Computed values

compound; functional; remark; result
CoFeB metallic glass (atomic ratio Co:Fe:B = 40:40:20); r2SCAN meta-GGA; a learned potential made the glass; "ρ 7.837 g/cm³; ⟨CN⟩ 12.3; mean bond distance 2.444 angstrom; energy of formation 0.00192 eV/atom"
amorphous Al35Sr31Ta20Si14 oxide; a learned potential; -; "ρ 4.517 g/cm³; atomic number density 69.34 atoms/nm³; average cation coordination number 5.372"
a-BMgAlOx (B:Mg:Al = 65:27:8); r2SCAN+rVV10; a learned potential made the glass; "ρ 2.453 g/cm³; Young's modulus 71.8 GPa; average cation coordination number 3.77; mean bond distance 1.660 angstrom; energy of formation -2.70 eV/atom"
a-Ge–Sb–Te–Se (21 at.% Ge, 15 at.% Sb, 29 at.% Te and 35 at.% Se); r2SCAN+rVV10; a learned potential made the glass; "ρ 5.048 g/cm³; Young's modulus 19.6 GPa; ⟨CN⟩ 2.64; mean bond distance 2.597 angstrom; energy of formation -0.0958 eV/atom"
amorphous Si84Al16 oxide; r2SCAN+rVV10; a learned potential made the glass; "ρ 2.311 g/cm³; Young's modulus 69.1 GPa; average cation coordination number 4.00; mean bond distance 1.639 angstrom; energy of formation -2.97 eV/atom"
a-P–Te–Se (5 at.% P, 50 at.% Te and 45 at.% Se); r2SCAN+rVV10; a learned potential made the glass; "ρ 5.093 g/cm³; Young's modulus 18.4 GPa; ⟨CN⟩ 2.23; mean bond distance 2.603 angstrom; energy of formation 0.0902 eV/atom"
a-Si-Zr-B-O-N (cation ratio Si:Zr:B = 69:24:7, N/(N+O) = 0.3); r2SCAN+rVV10; a learned potential made the glass; "ρ 3.183 g/cm³; Young's modulus 102 GPa; average cation coordination number 4.28; mean bond distance 1.789 angstrom; energy of formation -2.43 eV/atom"
a-Si-Mg-O-N (cation ratio Si:Mg = 54:46, N/(N+O) = 0.38); r2SCAN+rVV10; a learned potential made the glass; "ρ 2.894 g/cm³; Young's modulus 144 GPa; average cation coordination number 4.38; mean bond distance 1.880 angstrom; energy of formation -2.25 eV/atom"
Cu–Zr–Ta–B metallic glass (31 at.% Cu, 19 at.% Zr, 18 at.% Ta and 32 at.% B); r2SCAN meta-GGA; a learned potential made the glass; "ρ 9.208 g/cm³; ⟨CN⟩ 11.2; mean bond distance 2.617 angstrom; energy of formation -0.188 eV/atom"
a-AlMgSiOx (Al:Mg:Si = 56:24:20); r2SCAN+rVV10; a learned potential made the glass; "ρ 2.999 g/cm³; Young's modulus 130 GPa; average cation coordination number 4.48; mean bond distance 1.831 angstrom; energy of formation -3.11 eV/atom"
a-As–Se–S (5 at.% As, 25 at.% Se and 70 at.% S); r2SCAN+rVV10; a learned potential made the glass; "ρ 2.714 g/cm³; Young's modulus 9.96 GPa; ⟨CN⟩ 2.05; mean bond distance 2.164 angstrom; energy of formation 0.0817 eV/atom"
a-ZnGeWOx (Zn:Ge:W = 54:26:20); r2SCAN+rVV10; a learned potential made the glass; "ρ 5.531 g/cm³; Young's modulus 60.1 GPa; average cation coordination number 4.46; mean bond distance 1.897 angstrom; energy of formation -1.83 eV/atom"
amorphous Si75Zr25 oxide; r2SCAN+rVV10; a learned potential made the glass; "ρ 2.846 g/cm³; Young's modulus 66.8 GPa; average cation coordination number 4.34; mean bond distance 1.750 angstrom; energy of formation -3.10 eV/atom"
a-SiKPOx (Si:K:P = 56:30:14); r2SCAN+rVV10; a learned potential made the glass; "ρ 2.338 g/cm³; Young's modulus 41.0 GPa; average cation coordination number 4.98; mean bond distance 2.154 angstrom; energy of formation -2.77 eV/atom"
a-YAlSiOx (Y:Al:Si = 40:30:30); r2SCAN+rVV10; a learned potential made the glass; "ρ 3.884 g/cm³; Young's modulus 110 GPa; average cation coordination number 5.21; mean bond distance 2.030 angstrom; energy of formation -3.43 eV/atom"
a-AlSiLaOx (Al:Si:La = 40.5:33.5:26); a learned potential; -; "ρ 3.716 g/cm³; atomic number density 71.82 atoms/nm³; average cation coordination number 4.924"
a-Mo–Ti–W–B (45 at.% Mo, 10 at.% Ti, 5 at.% W and 40 at.% B); r2SCAN meta-GGA; a learned potential made the glass; "ρ 8.487 g/cm³; ⟨CN⟩ 11.3; mean bond distance 2.574 angstrom; energy of formation -0.167 eV/atom"
amorphous Fe58Co30B12; r2SCAN meta-GGA; a learned potential made the glass; "ρ 7.807 g/cm³; ⟨CN⟩ 12.4; mean bond distance 2.502 angstrom; energy of formation 0.0452 eV/atom"
a-SiKGeOx (Si:K:Ge = 65:25:10); r2SCAN+rVV10; a learned potential made the glass; "ρ 2.468 g/cm³; Young's modulus 47.9 GPa; average cation coordination number 4.64; mean bond distance 2.067 angstrom; energy of formation -2.74 eV/atom"
a-SiSe (atomic ratio Si:Se = 10:90); r2SCAN+rVV10; a learned potential made the glass; "ρ 3.963 g/cm³; Young's modulus 12.0 GPa; ⟨CN⟩ 2.20; mean bond distance 2.336 angstrom; energy of formation -0.0604 eV/atom"
a-SiSrOx (Si:Sr = 91:9); r2SCAN+rVV10; a learned potential made the glass; "ρ 2.485 g/cm³; Young's modulus 65.7 GPa; average cation coordination number 4.19; mean bond distance 1.750 angstrom; energy of formation -3.00 eV/atom"
a-Si-B-O-N (cation ratio Si:B = 69:31, N/(N+O) = 0.15); r2SCAN+rVV10; a learned potential made the glass; "ρ 2.098 g/cm³; Young's modulus 54.4 GPa; average cation coordination number 3.64; mean bond distance 1.578 angstrom; energy of formation -2.50 eV/atom"
a-GaSiWOx (Ga:Si:W = 52:28:20); r2SCAN+rVV10; a learned potential made the glass; "ρ 4.264 g/cm³; Young's modulus 52.7 GPa; average cation coordination number 4.38; mean bond distance 1.803 angstrom; energy of formation -2.28 eV/atom"
a-Ge–P–Te–S (5 at.% Ge, 15 at.% P, 47 at.% Te and 33 at.% S); r2SCAN+rVV10; a learned potential made the glass; "ρ 4.239 g/cm³; Young's modulus 18.7 GPa; ⟨CN⟩ 2.36; mean bond distance 2.466 angstrom; energy of formation -0.00647 eV/atom"
a-Si-B-O-N (cation ratio Si:B = 76:24, N/(N+O) = 0.76); r2SCAN+rVV10; a learned potential made the glass; "ρ 2.793 g/cm³; Young's modulus 199 GPa; average cation coordination number 3.79; mean bond distance 1.669 angstrom; energy of formation -1.39 eV/atom"
a-Al-Si-O-N (cation ratio Al:Si = 70:30, N/(N+O) = 0.25); r2SCAN+rVV10; a learned potential made the glass; "ρ 2.990 g/cm³; Young's modulus 157 GPa; average cation coordination number 4.32; mean bond distance 1.786 angstrom; energy of formation -2.60 eV/atom"
a-Hf-O-N (N/(N+O) = 0.5); r2SCAN+rVV10; a learned potential made the glass; "ρ 10.09 g/cm³; Young's modulus 163 GPa; average cation coordination number 5.90; mean bond distance 2.136 angstrom; energy of formation -2.68 eV/atom"
a-Sn–Ge–Sb–S (15 at.% Sn, 20 at.% Ge, 35 at.% Sb and 30 at.% S); r2SCAN+rVV10; a learned potential made the glass; "ρ 5.121 g/cm³; Young's modulus 35.9 GPa; ⟨CN⟩ 3.10; mean bond distance 2.660 angstrom; energy of formation -0.0949 eV/atom"
amorphous As40Se35Te25; r2SCAN+rVV10; a learned potential made the glass; "ρ 4.847 g/cm³; Young's modulus 16.4 GPa; ⟨CN⟩ 2.44; mean bond distance 2.528 angstrom; energy of formation 0.0355 eV/atom"
Co–Ni–Y–Si metallic glass (53 at.% Co, 24 at.% Ni, 18 at.% Y and 5 at.% Si); r2SCAN meta-GGA; a learned potential made the glass; "ρ 7.373 g/cm³; ⟨CN⟩ 11.9; mean bond distance 2.684 angstrom; energy of formation -0.0823 eV/atom"
W–Ni–B–P metallic glass (38 at.% W, 35 at.% Ni, 12 at.% B and 15 at.% P); r2SCAN meta-GGA; a learned potential made the glass; "ρ 12.85 g/cm³; ⟨CN⟩ 11.4; mean bond distance 2.567 angstrom; energy of formation -0.0470 eV/atom"
Fe–Co–B metallic glass (51 at.% Fe, 17 at.% Co and 32 at.% B); r2SCAN meta-GGA; a learned potential made the glass; "ρ 7.323 g/cm³; ⟨CN⟩ 11.9; mean bond distance 2.384 angstrom; energy of formation -0.0360 eV/atom"